Simulation summary

SrMgAg5 (I-4m2)
functional: PET-MAD-S 1.6 (machine-learned potential)
bulk modulus K: 60 GPa

hexagonal Ti$_6$Ge$_2$Pt (P$\bar{6}$2m, No. 189), on the lattice of Ti6Ge2Si
functional: PET-MAD-S 1.6 (machine-learned potential)
bulk modulus K: 141 GPa

tetragonal MoTa$_8$ (I4/mmm, No. 139)
functional: DFT-r2SCAN
bulk modulus K: 209 GPa

tetragonal Pd$_2$PtSc (P4/mmm, No. 123)
functional: DFT-PBEsol
bulk modulus K: 187 GPa

U2NiCdSn2 (P-6m2)
functional: PET-OMat-S (machine-learned potential)
bulk modulus K: 83 GPa

tetragonal Sn$_6$Pd (P4/mmm, No. 123)
functional: SevenNet-l3i5 (machine-learned potential)
remark: doubtful: it relaxed to a cell whose proportions differ from the given one's by over 8%
bulk modulus K: 53 GPa

orthorhombic Ni$_3$Pt$_5$ (Cmmm, No. 65)
functional: EAM (force field)
bulk modulus K: 234 GPa

cubic Hf$_6$GeSi (Pm$\bar{3}$, No. 200)
functional: DFT-PBEsol
bulk modulus K: 125 GPa

tetragonal Ni$_4$PtPdMn$_4$ (P4/m, No. 83)
functional: PET-OMat-S (machine-learned potential)
bulk modulus K: 150 GPa

Bi2Ge2S7 (C2/m)
functional: MACE-MPA-0 (machine-learned potential)
bulk modulus K: 28 GPa

cubic Cu$_4$N (Pm$\bar{3}$m, No. 221), on the lattice of Co4N
functional: DFT-r2SCAN
bulk modulus K: 247 GPa

cubic GaAlIr$_2$ (Fm$\bar{3}$m, No. 225)
functional: PET-MAD-S 1.6 (machine-learned potential)
bulk modulus K: 209 GPa

tetragonal FeCo$_3$Mn$_4$ (P4/mmm, No. 123)
functional: MEAM (force field)
bulk modulus K: 171 GPa

trigonal CaB$_2$O$_3$F$_2$ (P31m, No. 157)
functional: DFT-r2SCAN
bulk modulus K: 91 GPa

cubic RuTa$_{15}$ (Pm$\bar{3}$m, No. 221)
functional: PET-OMAD-S (machine-learned potential)
bulk modulus K: 185 GPa

trigonal SnBeNa$_2$P$_2$ (P3m1, No. 156), on the lattice of Na2BeGeP2
functional: SevenNet-l3i5 (machine-learned potential)
bulk modulus K: 63 GPa